First-principles data

We ran HISS on H interstitial in amorphous In-Ga-Zn-O (In:Ga:Zn = 3:1:1) (per-site values, averaged) (remark: a learned potential made the glass; not checked against measurements) and found that its transition level below conduction band (+1/-1, counting only the hydride at -1) is -0.80 eV.
When the polar Pca2₁ phase of ZrO₂ with 9.38 cat.% Y and 9.38 cat.% V (at zero stress, single quasirandom Zr₂₆Y₃V₃O₆₄ supercell without domain walls, tensor axes: 1 long axis, 3 along P (P = 0 in fluorite)) is calculated with HSE (remark: not checked against measurements; the polar phase is strongly distorted; functionals disagree widely), the piezoelectric constant d33,f of a clamped film (along c) is -8.75 pm/V.
When the (Vac_O + Li_Zn) complex in monoclinic ZnGaInO₄ (P2/m) (ordered-cation cell, O site, neighbours 3 In + 1 Zn, d_avg = 2.12 Å, M = 0 μB (q = +1), M = 1 μB (q = 0), metastable at q = +1) is calculated with r²SCAN (remark: one charge is never the lowest (negative U); one charge would lose its carrier to a band; from an extrapolated curve; such values missed their lab check), the relaxation energy (charge 0, from the geometry of charge +1) is 0.75 eV and the Huang Rhys factor (charge 0, from the geometry of charge +1) is 30.
When the gas-phase dissociative ionization e⁻ + Co(CO)2(NO)(NH3) → Co(CO)2(NO) + NH3⁺ + 2 e⁻ is calculated with PBE0-D3(BJ)//ωB97X-D3(BJ) (remark: not checked against measurements), the thermochemical threshold energy at 0 K is 10.99 eV.